{"compound": "the aqueous cleavage of the Si-H bond of Si(SiH3)(OH)2-H (a cluster model of silicon) by water", "system": "3 further explicit waters, in pure water, associative path", "method": "r2SCAN-D4/SMD//B3LYP-D4", "remark": "this method missed its lab check", "Gibbs energy barrier at 25 °C (largest rise from the reactants or any minimum reached first) [kJ/mol]": 74.3, "log10 of the Eyring rate per bond in s⁻¹ (25 °C, in pure water)": -0.2}
{"compound": "breaking of the Hf-O bond in a cluster model of HfO2, Hf(OH)3-OHf(OH)3, on reaction with HBr in the aqueous phase", "system": "via initial addition of the incoming ligand to the metal, 1 M etchant as a preformed complex, 3 added explicit waters", "method": "r2SCAN-D4/SMD//B3LYP-D4", "remark": "this method missed its lab check; the metal has fewer neighbors than in many solids, so may react far more easily than its film; the metal may hold too few waters; ωB97M-V's barriers on metals are below measured ones; forms with a further bridge, which can be much lower, were left out", "Gibbs energy barrier at 25 °C (largest rise from the reactants or any minimum reached first) [kJ/mol]": 50.2, "log10 of the Eyring rate per bond in s⁻¹ (25 °C, 1 mol/L of preassociated etchant)": 4.0}
{"compound": "the aqueous cleavage of the Si-N bond of Si(NH2)2-NH in the ring Si(NH2)2NH(SiH2NH)2 (a cluster model of silicon nitride) by water", "system": "3 further explicit waters, in pure water, associative path", "method": "ωB97M-V/C-PCM//B3LYP-D4", "remark": "this method missed its lab check; ωB97M-V's Si-N barriers are far below those from measured etch rates", "Gibbs energy barrier at 25 °C (largest rise from the reactants or any minimum reached first) [kJ/mol]": 81.9, "log10 of the Eyring rate per bond in s⁻¹ (25 °C, in pure water)": -1.6}
{"compound": "Si–N bond cleavage by aqueous NH2O⁻ in the silicon nitride cluster model Si(NH2)3-N(SiH3)2", "system": "associative attack at 1 molar etchant, with 3 more water molecules included explicitly", "method": "ωB97M-V/C-PCM//B3LYP-D4", "remark": "this method missed its lab check; ωB97M-V's Si-N barriers are far below those from measured etch rates", "Gibbs energy barrier at 25 °C (largest rise from the reactants or any minimum reached first) [kJ/mol]": 102.4, "log10 of the Eyring rate per bond in s⁻¹ (25 °C, 1 mol/L of etchant)": -5.1}
{"compound": "aqueous cleavage of the Sc-N bond of Sc(OH)2(H2O)-NHSc(OH)2(H2O) (a cluster model of ScN) by H2O2 (keeping its O-O bond)", "system": "3 extra explicit H2O, [etchant] = 1 M, incoming ligand coordinates to the metal first", "method": "r2SCAN-D4/SMD//B3LYP-D4", "remark": "this method missed its lab check; the metal has fewer neighbors than in many solids, so may react far more easily than its film; the metal may hold too few waters; ωB97M-V's barriers on metals are below measured ones; forms with a further bridge, which can be much lower, were left out", "Gibbs energy barrier at 25 °C (largest rise from the reactants or any minimum reached first) [kJ/mol]": 53.7, "log10 of the Eyring rate per bond in s⁻¹ (25 °C, 1 mol/L of etchant)": 3.4}
{"compound": "wet-etch step in which acid hydrolysis with H3O⁺(aq) breaks the B-O bond of BF2-OSi(OH)3 (model cluster for borosilicate glass)", "system": "extra explicit waters: 3, etchant: 1 M, mechanism: associative, path: alternative to the lowest found", "method": "ωB97M-V/C-PCM//B3LYP-D4", "remark": "this method missed its lab check; probably too high, as the hydronium must stay beside the bond", "Gibbs energy barrier at 25 °C (largest rise from the reactants or any minimum reached first) [kJ/mol]": 60.0}
{"compound": "breaking of the Si–O linkage by HF in water for phosphosilicate glass modeled as the Si(OH)3-OPO(OH)2 cluster", "system": "associative attack at 1 molar etchant, with 3 more water molecules included explicitly", "method": "ωB97M-V/SMD//B3LYP-D4", "remark": "this method missed its lab check", "Gibbs energy barrier at 25 °C (largest rise from the reactants or any minimum reached first) [kJ/mol]": 34.2, "log10 of the Eyring rate per bond in s⁻¹ (25 °C, 1 mol/L of etchant)": 6.8, "log10 of the second-order Eyring rate constant per bond in L mol⁻¹ s⁻¹ (25 °C, dilute limit)": 8.2}
{"compound": "the aqueous cleavage of the Ge-Ge bond of GeH2(GeH3)-GeH3 (a cluster model of germanium) by HF2⁻", "system": "3 further explicit waters, etchant at 1 mol/L, direct path with no adduct", "method": "ωB97M-V/SMD//B3LYP-D4", "remark": "this method missed its lab check; a lower path may exist; ωB97M-V's barriers for Ge and SiGe are far above those from measured etch rates", "Gibbs energy barrier at 25 °C (largest rise from the reactants or any minimum reached first) [kJ/mol]": 145.8, "log10 of the Eyring rate per bond in s⁻¹ (25 °C, 1 mol/L of etchant)": -12.8, "log10 of the second-order Eyring rate constant per bond in L mol⁻¹ s⁻¹ (25 °C, dilute limit)": -12.8}